Simulation summary

With r2SCAN meta-GGA, we obtain for a periodically ordered alloy containing 1 Sb_As per 4 As lattice sites in gallium monoarsenide (GaAs) (F-43m) (electrically neutral P-43m cell of Ga4As3Sb, tensile test along [111], fully relaxed apart from the imposed strain) a separation of the gallium–arsenic neighbours most extended by the load at 0% applied tensile strain of 2.481 angstrom, a separation of the gallium–arsenic neighbours most extended by the load at 1% applied tensile strain of 2.497 angstrom, a separation of the gallium–arsenic neighbours most extended by the load at 2.5% applied tensile strain of 2.523 angstrom, a separation of the gallium–arsenic neighbours most extended by the load at 5% applied tensile strain of 2.571 angstrom, a separation of the gallium–arsenic neighbours most extended by the load at 7.5% applied tensile strain of 2.625 angstrom and a separation of the gallium–arsenic neighbours most extended by the load at 10% applied tensile strain of 2.689 angstrom.